Cs₂O₃Sn₂ in Pmn2₁, No. 31 was studied in r2SCAN+rVV10, where its calculated ΔE (lowest direct gap − fundamental gap, free-standing 1L) equals 0.00 eV, its monolayer ionization potential equals 3.60 eV, its vacuum level offset ΔE_vac between the two sides of an isolated layer equals 0.00 eV, its calculated Eg(monolayer) − Eg(bulk) equals 0.21 eV and its isolated-layer net areal moment density m/A equals 0 μB per nm².